Calculated properties

| Crystal | Space group | Case | Functional | Remark | Result |
|---|---|---|---|---|---|
| Ca5Ga2As6 | Pbam | Ge on As's site, site 4h at 0.02 0.41 0.5 | r2SCAN with HSE06 band edges | further charges may be stable | transition level above valence band (0/-1) 0.47 eV; transition level below conduction band (0/-1) 0.24 eV |
| Bi2OSe2 | P4/nmm | Bi migration by the vacancy mechanism, charge: 3, path: the easiest | r2SCAN+rVV10 on a learned potential's paths | - | migration barrier 0.71 eV |
| Ca4O6Pd | R-3c | - | DFT-r2SCAN | - | energy of formation -2.54 eV/atom |
| indium gallium zinc oxide (InGaZnO4) | P2/m | vacancy-hafnium pair (V_In–Hf_In), ordered arrangement of the alloy atoms | DFT-HSE06 | Hf_In–v_In can rearrange into a lower defect | metastable transition level above valence band (0/-1) 0.77 eV; metastable transition level below conduction band (0/-1) 2.21 eV |